Simulation summary

tetragonal Ga1 Ge2 Sb1 (I-42d, No. 122) | MACE-MPA-0 (machine-learned potential) | single-crystal elastic constant C44 20.51 GPa | Poisson's ratio (Hill) 0.360 | Vickers hardness (empirical model) 2.176 GPa | polycrystalline P-wave velocity 3.544 km/s | shear sound speed (polycrystalline) 1.658 km/s | Debye temperature ΘD from the average sound velocity 186.0 K